a-Si3N4 slab terminated by NH2 (4.3 nm⁻²) and NH (4.3 nm⁻²), reaction [C7H5O2]* + MoO2Cl2 → Cl* + [C7H5O2]MoO2Cl at a full inhibitor layer of benzoic acid (bound by PhCOOH + NH2* → C7H5O2* + NH3; 4.3 per nm²), 1.16 nm² cell / optB88-vdW//r2SCAN+rVV10 (remark: not checked against measurements; a higher saddle may lie on the way; its edge-sharing tetrahedra may be unusually reactive; one patch of a glass that a learned potential made; the slab has a lower form) / TS energy relative to separated reactants: 2.19 eV / activation barrier from the adsorbed state: 2.70 eV
a-SiO2 (4.1 OH/nm²), reaction [C2H5O]* + MoOCl4 → Cl* + [C2H5O]MoOCl3 at a full inhibitor layer of ethanol (bound by EtOH + OH* → C2H5O* + H2O; 3.4 per nm²), 1.45 nm² cell / r2SCAN+rVV10 (remark: not checked against measurements; an unconfirmed saddle; one patch of a glass that a learned potential made; the slab has a lower form) / TS energy relative to separated reactants: 0.50 eV / activation barrier from the adsorbed state: 1.14 eV
a-HfO2 (6.7 OH/nm²), reaction O-H* + HfCp(NMe2)3 → O-Hf(C5H5)(NMe2)2* + HNMe2 (HfCp(NMe2)3 = (cyclopentadienyl)tris(dimethylamido)hafnium) at a full inhibitor layer of 2,2,6,6-tetramethyl-3,5-heptanedione (enol) (bound by Hthd + OH* → C11H19O2* + H2O; 1.7 per nm²), 1.19 nm² cell / optB88-vdW//r2SCAN+rVV10 (remark: not checked against measurements; from a constrained structure, not a true saddle; one patch of a glass that a learned potential made) / TS energy relative to separated reactants: 3.47 eV / activation barrier from the adsorbed state: 4.48 eV / shift of the transition-state energy by the inhibitor, inhibited less uninhibited surface, each at its best site: 5.20 eV
Si32P4O74 model of phosphosilicate glass with one phosphorus atom per eight silicon atoms, reaction P=O + HF → P(F)-OH of one molecule with one P=O bond, at one 1.45 Å bond picked for a low transition state, with the attacked P bonded to 4 O, and the double bond's O to 1 P / rev-vdW-DF2 on r2SCAN+rVV10 geometries (remark: barely checked against measurements; the glass is a bond-switching model; other bonds change too; probably about 0.2 eV too low, to judge by coupled cluster on molecules; the highest of 2 saddles) / TS energy (relative to the isolated molecule and bare glass): 0.01 eV / E_act with respect to the molecule's most favorable state next to the bond: 0.50 eV
TiN (100), bare, reaction Ru(chd)(CO)3 → Ru(chd)(CO)2* + CO* (Ru(chd)(CO)3 = tricarbonyl(1,3-cyclohexadiene)ruthenium) at a full inhibitor layer of butylphosphonic acid (bound by BuPO3H2 → PC4H10O3* + ½ H2; 5.6 per nm²), 1.78 nm² cell / rev-vdW-DF2//r2SCAN+rVV10 (remark: not checked against measurements; a surface atom is drawn up, over an unknown barrier; from a constrained structure, not a true saddle; its electronic state is in doubt) / TS energy relative to separated reactants: 8.81 eV / activation barrier from the adsorbed state: 9.13 eV / shift of the transition-state energy by the inhibitor, inhibited less uninhibited surface, each at its best site: 9.28 eV
bare Cu(111) slab, reaction Hf(NEtMe)4 → Hf(NEtMe)3* + NEtMe* (Hf(NEtMe)4 = tetrakis(ethylmethylamido)hafnium) at a full inhibitor layer of ethanol (bound by EtOH → C2H5O* + ½ H2; 4.7 per nm²), less one molecule per cell,, 1.48 nm² cell / rev-vdW-DF2//r2SCAN+rVV10 (remark: not checked against measurements; from a constrained structure, not a true saddle; the inhibitors move aside, over an unknown barrier) / TS energy relative to separated reactants: -0.16 eV / activation barrier from the adsorbed state: 0.65 eV / shift of the transition-state energy by the inhibitor, inhibited less uninhibited surface, each at its best site: 0.70 eV
bare Mo(110), reaction Mo(PhEt)2 → Mo(PhEt)* + PhEt* (Mo(PhEt)2 = bis(ethylbenzene)molybdenum) at a full inhibitor layer of aniline (bound by aniline → C6H6N* + ½ H2; 2.6 per nm²), 1.54 nm² cell / optB88-vdW//r2SCAN+rVV10 (remark: not checked against measurements; a structure isn't fully relaxed; from a constrained structure, not a true saddle; its electronic state is in doubt; the inhibitors move aside, over an unknown barrier) / TS energy relative to separated reactants: 5.11 eV / shift of the transition-state energy by the inhibitor, inhibited less uninhibited surface, each at its best site: 8.04 eV
amorphous Al2O3 with 7.2 OH per nm², reaction O-H* + WCl5 → O-WCl4* + HCl at a full inhibitor layer of acetylacetone (enol) (bound by Hacac + OH* → C5H7O2* + H2O; 3.6 per nm²), 1.11 nm² cell / r2SCAN+rVV10 (remark: not checked against measurements; a surface atom is drawn up, over an unknown barrier; an unconfirmed saddle; one patch of a glass that a learned potential made; the slab has a lower form) / TS energy relative to separated reactants: 0.97 eV / activation barrier from the adsorbed state: 1.65 eV / shift of the transition-state energy by the inhibitor, inhibited less uninhibited surface, each at its best site: 2.38 eV
bare W(110), reaction HfCl4 → HfCl3* + Cl* at a full inhibitor layer of butyl(dimethylamino)dimethylsilane (bound by SiMe2(nBu)(NMe2) → SiC8H20N* + ½ H2; 2.0 per nm²), less one molecule per cell,, 1.48 nm² cell / r2SCAN+rVV10 (remark: not checked against measurements; the top may be a constrained point on the way into the layer) / TS energy relative to separated reactants: -0.55 eV / shift of the transition-state energy by the inhibitor, inhibited less uninhibited surface, each at its best site: 2.47 eV
borophosphosilicate glass (Si28B6P4O75, B:P:Si = 3:2:14), reaction B-O + NH3 → B-NH2 + H-O of one molecule with one B-O bond, at one 1.36 Å bond picked as typical, with the attacked B bonded to 3 O, and the leaving O to 1 B and 1 Si at an angle of 127° to the bond / r2SCAN+rVV10 (remark: barely checked against measurements; the glass is a bond-switching model; probably about 0.2 eV too low, to judge by coupled cluster on molecules) / TS energy (relative to the isolated molecule and bare glass): 0.97 eV / E_act with respect to the molecule's most favorable state next to the bond: 1.77 eV
amorphous TiO2 with 4.1 OH per nm², reaction [C5H6N]* + Ru(tmm)(CO)3 → [C5H6N]Ru(tmm)(CO)2* + CO (Ru(tmm)(CO)3 = tricarbonyl(trimethylenemethane)ruthenium) at a full inhibitor layer of pyridine (bound by pyridine + H* → C5H6N*; 1.4 per nm²), 1.46 nm² cell / optB88-vdW//r2SCAN+rVV10 (remark: not checked against measurements; from a constrained structure, not a true saddle; one patch of a glass that a learned potential made; the reference layer relaxed to a lower form) / TS energy relative to separated reactants: 1.58 eV / activation barrier from the adsorbed state: 2.44 eV
wurtzite CoO(0001) with 5.7 bridging OH per nm² (a model of native cobalt oxide), reaction BuSH → SBu* + H* (by S-H scission; BuSH = butanethiol), 1.40 nm² cell / HSE06-D3(BJ)//r2SCAN+rVV10 (remark: r2SCAN+rVV10 missed its lab check on barriers; a lower path may exist; an unconfirmed saddle) / TS energy relative to separated reactants: -0.80 eV
hydrogenated amorphous silicon-carbon alloy (a-SiC:H) with 42 at.% H (model composition Si40C44H60), reaction Si-H + HCl → Si-Cl + H2 of one molecule with one Si-H bond, mean over 3 typical bonds / r2SCAN on r2SCAN+rVV10 geometries (remark: barely checked against measurements; the glass is a bond-switching model; probably about 0.2 eV too low, to judge by coupled cluster on molecules) / TS energy (relative to the isolated molecule and bare glass): 2.01 eV / E_act with respect to the molecule's most favorable state next to the bond: 1.59 eV
disordered RuO2 on Ru(0001) with an OH density of 3.8 nm⁻² (ruthenium native-oxide model), reaction O-H* + SiMe3(NMe2) → O-SiMe3* + HNMe2 (SiMe3(NMe2) = (dimethylamino)trimethylsilane), 1.57 nm² cell / rev-vdW-DF2//r2SCAN+rVV10 (remark: r2SCAN+rVV10 missed its lab check on barriers; a structure isn't fully relaxed; its electronic state is in doubt; one patch of a glass that a learned potential made; other bonds change too) / TS energy relative to separated reactants: -0.45 eV
m-ZrO2(-111) hydroxylated with 4.5 bridging OH nm⁻², reaction Hf(NMe2)4 → Hf(NMe2)3* + NMe2* (Hf(NMe2)4 = tetrakis(dimethylamido)hafnium), 1.33 nm² cell / optB88-vdW//r2SCAN+rVV10 (remark: r2SCAN+rVV10 missed its lab check on barriers) / TS energy relative to separated reactants: -1.55 eV
SiOₓ glass (x = 1.75, simulated as Si40O70), reaction Si-Si + H2O → Si-OH + H-Si of one molecule with one Si-Si bond, lowest found in a search over such bonds / rev-vdW-DF2 on r2SCAN+rVV10 geometries (remark: barely checked against measurements; the glass is a bond-switching model; probably about 0.2 eV too low, to judge by coupled cluster on molecules) / TS energy (relative to the isolated molecule and bare glass): 1.57 eV
bare Ru(0001) slab, reaction [C5H6O2]H* + Hf(MeCp)2Me(OMe) → [C5H6O2]Hf(MeCp)2(OMe)* + CH4 (Hf(MeCp)2Me(OMe) = methoxo(methyl)bis(methylcyclopentadienyl)hafnium) at a full inhibitor layer of acetylacetone (enol) (bound by Hacac → C5H7O2* + ½ H2; 2.5 per nm²), 1.57 nm² cell / optB88-vdW//r2SCAN+rVV10 (remark: not checked against measurements) / TS energy relative to separated reactants: 0.14 eV / activation barrier from the adsorbed state: 1.34 eV / reaction energy before product desorption, relative to the separated reactants: -1.91 eV / overall energy change of reaction from isolated reactants to isolated products: -1.54 eV
organosilicate glass (SiCOH) with CH2 as a quarter of its bridges (modelled as Si32C16O48H32), reaction Si-O + HCl → Si-Cl + H-O of one molecule with one Si-O bond, at one 1.63 Å bond picked as typical, with the attacked Si bonded to 3 O and 1 C, and the leaving O to 2 Si at an angle of 140° to the bond / r2SCAN on r2SCAN+rVV10 geometries (remark: barely checked against measurements; the glass is a bond-switching model; probably about 0.2 eV too low, to judge by coupled cluster on molecules; the attacked bond doesn't fully break) / TS energy (relative to the isolated molecule and bare glass): 1.70 eV / E_act with respect to the molecule's most favorable state next to the bond: 1.81 eV
non-crystalline silicon oxycarbide containing 9 atom % C but no H (simulation cell Si42C10O64), reaction Si-O + NH3 → Si-NH2 + H-O of one molecule with one Si-O bond, at one 1.68 Å bond picked for a low transition state and for a low product, with the attacked Si bonded to 3 O and 1 C, and the leaving O to 2 Si at an angle of 125° to the bond / rev-vdW-DF2 on r2SCAN+rVV10 geometries (remark: barely checked against measurements; the glass is a bond-switching model; probably about 0.2 eV too low, to judge by coupled cluster on molecules) / TS energy (relative to the isolated molecule and bare glass): -0.20 eV / E_act with respect to the molecule's most favorable state next to the bond: 0.61 eV
AlN(0001), with NH2 on three in four of the top Al atoms and NH3 on the rest, carrying the product of N-H* + Mo(NtBu)2(NMe2)2 → N-Mo(NtBu)2(NMe2)* + HNMe2, reaction Mo(NtBu)2(NMe2)* + H2 → MoH(NtBu)2* + HNMe2, 1.00 nm² cell / ωB97M-V//r2SCAN+rVV10 (remark: not checked against measurements; the polar slab has an unscreened field; the precursor's own reaction is doubtful; the reference surface relaxed to a lower form) / TS energy relative to separated reactants: 1.77 eV / reaction energy before product desorption, relative to the separated reactants: 0.09 eV / overall energy change of reaction from isolated reactants to isolated products: 0.62 eV / desorption energy E_des of the gas-phase product: 0.53 eV
bare C54-TiSi2(001), reaction HfCl4 → HfCl3* + Cl* at a full inhibitor layer of ethanol (bound by EtOH → C2H5O* + H*; 5.1 per nm²), 1.57 nm² cell / r2SCAN+rVV10 (remark: not checked against measurements; the inhibitors move aside, over an unknown barrier; the slab has a lower form; the top may be a constrained point on the way into the layer) / TS energy relative to separated reactants: 0.14 eV / shift of the transition-state energy by the inhibitor, inhibited less uninhibited surface, each at its best site: 3.54 eV